DFT results

The O atom (of those within 4 Å) whose 1s level changes most at an O vacancy holding two H (charge 0) in amorphous In-Zn oxide (In:Zn = 2:1) was studied in LAK on r2SCAN geometries (remark: such values missed their lab check; a learned potential made the glass; some sites aren't minima in HSE06; some sites include a lasting rearrangement of the glass), where its ¹⁷O NMR quadrupolar coupling magnitude abs(C_Q), averaged over 8 sites equals 3.10 MHz, its unsigned ¹⁷O QCC (C_Q), min. over 8 sites equals 1.67 MHz, its largest absolute ¹⁷O quadrupole coupling constant C_Q among 8 sites equals 4.95 MHz and its spread (1 s.d.) in the absolute value of the nuclear quadrupole coupling constant C_Q of ¹⁷O among 8 sites equals 1.22 MHz.